Simulation summary

Crystal, Space group, Case, Theory, Remark, Result
BaIrGe3, I4mm, "(101) surface, ending in Ba over Ge and Ir and, on the other side, ending in Ge over Ge and Ir", DFT (r2SCAN), -, mean surface energy 0.99 J/m²; mean tensile surface stress averaged over directions 1.5 N/m
triclinic (O₂)PdF₅, P1, "(011̄) surface plane, 2 O (out of O₂Pd) termination above F and F and, on the other side, F termination above F, Pd (out of O₂Pd) and F", r2SCAN+rVV10, "The work function lies outside the usual range, so it may be wrong", mean surface energy 0.34 J/m²; mean tensile surface stress averaged over directions -0.2 N/m
Ba12V4O19, C2/m, "(001) surface, ending in Ba over Ba2O and, on the other side, ending in 2 O over 2 O and Ba2V2O2", DFT (r2SCAN), -, mean surface energy 0.59 J/m²; mean tensile surface stress averaged over directions 0.1 N/m
orthorhombic Ba₂Pd₅Ge₄, Cmce, "(021) surface plane, 4 Ge termination above Ba and, on the other side, Pd termination above 4 Ge", DFT (r2SCAN), -, mean surface energy 0.87 J/m²; mean tensile surface stress averaged over directions 1.4 N/m
SrAs3, C2/m, "(110) surface, ending in As over As and, on the other side, ending in Sr over As", r2SCAN+rVV10, -, mean surface energy 0.76 J/m²; mean tensile surface stress averaged over directions 0.7 N/m
Nb2GaC MAX phase, P63/mmc, "(10-11) surface, ending in C over Ga and, on the other side, ending in Ga over Nb", DFT (r2SCAN), -, mean surface energy 2.31 J/m²; mean tensile surface stress averaged over directions 1.3 N/m
orthorhombic Bi₃GeS₆, Cmc2₁, "(010) surface plane, Bi (out of 3 Bi) termination above 2 S and, on the other side, S termination above 2 Bi (out of 3 Bi) and Ge", r2SCAN+rVV10, -, mean surface energy 0.39 J/m²; mean tensile surface stress averaged over directions 0.3 N/m
monoclinic ScZr₅N₄, C2/m, "(201̄) surface plane, Zr termination above Zr and 2 N and, on the other side, Zr termination above 2 N, Zr and Sc", DFT (r2SCAN), -, mean surface energy 2.45 J/m²; mean tensile surface stress averaged over directions 1.3 N/m
tetragonal Mg₂TiRh₅B₂, P4/mbm, "(100) surface plane, Mg termination above Rh and, on the other side, B termination above Rh", DFT (r2SCAN), -, mean surface energy 2.14 J/m²; mean tensile surface stress averaged over directions 0.9 N/m
tetragonal CrGeWO₆, P4₂nm, "(100) surface plane, 3 O termination above CrGeW", r2SCAN+U, -, mean surface energy 1.59 J/m²; filled surface states above valence top 0.85 eV; mean tensile surface stress averaged over directions 1.6 N/m
orthorhombic Ti₅C₄N, Immm, "(011) surface plane, N termination above Ti and, on the other side, Ti termination above C, Ti, C, Ti, C, Ti and C", DFT (r2SCAN), -, mean surface energy 2.80 J/m²; mean tensile surface stress averaged over directions 1.1 N/m
cubic TiNb₃N₄, Pm3̄m, "(111) surface plane, TiNb₃ termination above 4 N and, on the other side, 4 N termination above TiNb₃", DFT (r2SCAN), -, mean surface energy 2.52 J/m²; mean tensile surface stress averaged over directions 0.6 N/m
cubic HoCu₄Ag, F4̄3m, "(110) surface plane, 2 Cu termination above HoCu₂Ag and, on the other side, HoCu₂Ag termination above 2 Cu", DFT (r2SCAN), -, mean surface energy 1.66 J/m²; mean tensile surface stress averaged over directions 0.9 N/m
Nb6O, C2/m, "(110) surface, ending in half a plane of Nb over O and, on the other side, ending in half a plane of Nb over Nb and Nb", DFT (r2SCAN), -, mean surface energy 2.51 J/m²; mean tensile surface stress averaged over directions 1.9 N/m
defect chalcopyrite cadmium selenogallate, I4̄, "(102) surface plane, CdGa₂Se₃ termination above Se and, on the other side, Se termination above CdGa₂Se₃", r2SCAN+rVV10, -, mean surface energy 0.63 J/m²; filled surface states above valence top 0.69 eV; mean tensile surface stress averaged over directions 0.2 N/m
ScPd2Zn3, P6/mmm, "(10-10) surface, ending in half a plane of Pd over 2 Zn and, on the other side, ending in half a plane of Pd over ScZn", DFT (r2SCAN), -, mean surface energy 1.43 J/m²; mean tensile surface stress averaged over directions 1.1 N/m